Simulation summary

## ScGe$_2$SbS$_5$, 2D slab
LAK results
directionally averaged hole effective mass (harmonic mean): 0.537 mₑ